DFT results

Q: What does DFT (r2SCAN) give for a dilute Cr solute in beta-Nb2N [P-31m]?
A: The heat of solution of Cr on Nb's site is 1.00 eV, the heat of solution of Cr on Nb's site at saturation is 1.00 eV, the change of volume by one atom of Cr on Nb's site is -3.5 Å³ and the binding energy of Cr on Nb's site with a vacancy is 0.39 eV.